Simulation summary

Crystal  Symmetry  System  Method  Result
Ca4H6BrCl  C2/m  -  DFT (PBEsol)  volume 14.0 Å³ per atom
Ti4SiBi2  -  (101) thin film, ≈9-Å-thick layer with the outermost Ti substituted by Sc, indices in the ordered crystal's lattice basis  r2SCAN meta-GGA  density of states within about 0.2 eV of the Fermi level 0.573 states/eV per atom; spin polarisation near the Fermi level -2.84 %; largest spin moment on one atom 1.216 μB
SnCd3Pb4Se8  Pm  V_{Pb}^× (site 3 of 4), calculated in a cell of 32 atoms  r2SCAN meta-GGA  mean outward shift of the defect site's first shell of neighbours -0.047 Å; largest shift of a host atom 0.538 Å
Cd2SnGeP2As2  C2  -  MACE-MPA-0 (machine-learned potential)  bulk modulus 58 GPa
In4NP3  Amm2  neutral P vacancy (site 2 of 2), 32-atom cell  HSE06 hybrid DFT  calculated gap between filled and empty levels 0.000 eV
TaNaN2  I-42d  Ta_{i}^×, calculated in a cell of 32 atoms  r2SCAN meta-GGA  net spin moment of the cell 0.994 μB; largest spin moment on one atom 0.109 μB
Ge4Bi3InTe10  Pm  neutral Ge vacancy (site 2 of 4), 36-atom cell  DFT-LDA  density of states within about 0.4 eV of the Fermi level 0.311 states/eV per atom
chalcopyrite BeSiAs2  I-42d  -  HSE06 hybrid DFT  shear modulus (Hill average) 64.43 GPa; Young's modulus (Hill average) 154.3 GPa; elastic constant C11 148.7 GPa; elastic constant C12 52.39 GPa; elastic constant C13 52.88 GPa; elastic constant C33 151.4 GPa